Computed values

PBEsol gives trigonal vanadium(IV) sulfide (VS₂) [P-3m1, #164] a N(E_F) of 0.674 states/eV per atom and a mean magnitude of the group velocity on the Fermi surface of 3.619 10⁵ m/s.
PBE+D3(BJ) gives trigonal WSeTe [P3m1, #156] (at 2 GPa) a N(E_F) of 0.300 states/eV per atom and a mean magnitude of the group velocity on the Fermi surface of 3.663 10⁵ m/s.
LAK gives orthorhombic MnPdPtNi [Pmmm, #47] a N(E_F) of 0.433 states/eV per atom, a mean magnitude of the group velocity on the Fermi surface of 5.147 10⁵ m/s, a spin polarisation near the Fermi level of -36.38 % and a largest atomic spin magnetic moment of 3.995 μB.
PBE+D3(BJ) gives distorted 1T-niobium(IV) telluride (at 3 GPa) a N(E_F) of 0.398 states/eV per atom.